| Crystal | Symmetry | Case | Method | Remark | Result | measured |
|---|---|---|---|---|---|---|
| SnBi intermetallic | P63/mmc, #194 | - | r2SCAN | doubtful | ⟨v_F⟩ 7.453 10⁵ m/s; relative energy vs. the Cmce polymorph -28.87 meV per atom | - |
| KRbAu2O4 (potassium rubidium gold oxide) | Amm2, #38 | -2% biaxial strain in the (001) plane | PBEsol | - | length of lattice vector c 12.22 Å; mass density 6.020 g/cm^3; shortest Rb nearest-neighbour distance 2.729 Å; distance from Rb to its farthest first-shell neighbor 2.874 Å; lattice strain perpendicular to the (001) planes 1.597 % | - |
| AuCuPb4Sn4 intermetallic | C2, #5 | - | PBE | - | length of lattice vector a 6.828 Å; lattice constant b 11.92 Å; length of lattice vector c 6.737 Å; mass density 9.473 g/cm^3; average distance from each atom to its closest neighbor 2.858 Å; conventional unit cell angle β 90.16 deg | - |
| ZrMoN2 (zirconium molybdenum nitride) | P-3m1, #164 | - | PBE | - | density of states N(E) averaged over approximately E_F ± 0.2 eV 0.336 states/eV per atom; ⟨v_F⟩ 3.483 10⁵ m/s; polycrystalline shear modulus in the Voigt-Reuss-Hill approximation 177.5 GPa; E_Hill 439.4 GPa; elastic stiffness coefficient c11 444.0 GPa; elastic stiffness coefficient c12 160.2 GPa | - |
| TaMoN2 (tantalum molybdenum nitride) | Pmm2, #25 | - | PET-MAD-S 1.6 (machine-learned potential) | - | lowest zone-centre optic mode frequency (negative when imaginary) 134.3 cm-1 | - |
| Zn2AsBr | P3m1 | - | PET-OMat-S (machine-learned potential) | - | bulk modulus B 18 GPa | - |
| barium aluminum niobate (Ba2AlNbO6) | P4/mmm, #123 | on the lattice of Pb2AlNbO6 | HSE06@PBE | - | calculated bandgap energy 2.26 eV | - |
| Ni3Cu3Sn2 intermetallic | R3m, #160 | at 3 GPa | r2SCAN | - | dilatation ΔV/V -1.819 % | - |
| GaAlAsSb | C2/m, #12 | - | WC | - | density of states N(E) averaged over approximately E_F ± 0.2 eV 0.344 states/eV per atom; ⟨v_F⟩ 10.84 10⁵ m/s | - |
| BaSrHfZrO6 | F-43m, #216 | - | r2SCAN | - | average volume per atom 14.4 Å³/atom | - |
| HfMoN2 | P-6m2 | - | MACE-MPA-0 (machine-learned potential) | doubtful: it relaxed to a cell whose proportions differ from the given one's by over 8% | bulk modulus B 209 GPa | - |
| Sn3C2Ge | P63mc, #186 | +1.5% biaxial strain in the (11-20) plane | PBEsol | doubtful | strain energy 4.370 meV per atom | - |
| gray selenium (Se) | - | - | r²SCAN+D3(BJ) | without LO-TO splitting | highest Γ-point phonon frequency 232 cm-1 | highest zone-centre phonon 237 cm⁻¹ (trigonal, A1 Raman) |
| Mn5Si3 (manganese silicide) | P63/mcm, #193 | -1% uniaxial strain along [11-20] | r2SCAN | - | density of states N(E) averaged over approximately E_F ± 0.4 eV 0.946 states/eV per atom | - |
| MgMn4Ge (magnesium manganese germanide) | Pmc21, #26 | - | PBE | - | average volume per atom 13.8 Å³/atom | - |
| Co5Pd3 intermetallic | Pm, #6 | -1% biaxial strain in the (100) plane | PBEsol | - | length of lattice vector a 4.541 Å; lattice constant b 2.575 Å; length of lattice vector c 8.217 Å; mass density 10.61 g/cm^3; average distance from each atom to its closest neighbor 2.450 Å; shortest Pd nearest-neighbour distance 2.508 Å | - |
| L12 TaRh3 | Pm-3m | - | PBE | - | density of states N(E) averaged over approximately E_F ± 0.2 eV 0.560 states/eV per atom; ⟨v_F⟩ 5.094 10⁵ m/s; polycrystalline shear modulus in the Voigt-Reuss-Hill approximation 152.9 GPa; E_Hill 384.5 GPa; elastic stiffness coefficient c11 412.8 GPa; elastic stiffness coefficient c12 189.3 GPa | - |
| CaSrTi2O6 (calcium strontium titanium oxide) | Amm2, #38 | -1% biaxial strain in the (001) plane | r²SCAN+D3(BJ)-ATM | - | average volume per atom 11.5 Å³/atom | - |
| Al8P7As | Cm, #8 | +1% biaxial strain in the (010) plane | HSE06@PBE | - | calculated bandgap energy 1.16 eV | - |
| B4 zinc oxide | - | +1.2% uniaxial strain along [0001] | Tersoff (force field) | - | strain energy 0.788 meV per atom; σ (uniaxial, tension positive) 1.811 GPa | - |
| Fe2CoNi intermetallic | P4/mmm, #123 | - | LDA | - | total magnetic moment per atom 1.99 μB per atom | - |
| Cd3ZnSe4 (cadmium zinc selenide) | P-43m, #215 | - | PBEsol+D3(BJ) | - | average volume per atom 25.8 Å³/atom | - |
| YSc2InN4 (yttrium scandium indium nitride) | P2/m, #10 | - | PBE | doubtful | mean clamped-ion dielectric constant 10.13; direction-averaged n(0) 3.183 | - |
| Sn2Si4C3Ge3 | Cm, #8 | -2.4% biaxial strain in the (010) plane | PET-OMat-S (machine-learned potential) | - | average volume per atom 16.9 Å³/atom | - |